First-principles data

Formula & Case & Functional & Electron band mass [m_0] \\
\hline
thortveitite-type In$_2$Si$_2$O$_7$ & uniaxial strain ∥ [100]: -1.2% & PBE+D3 & 0.36 \\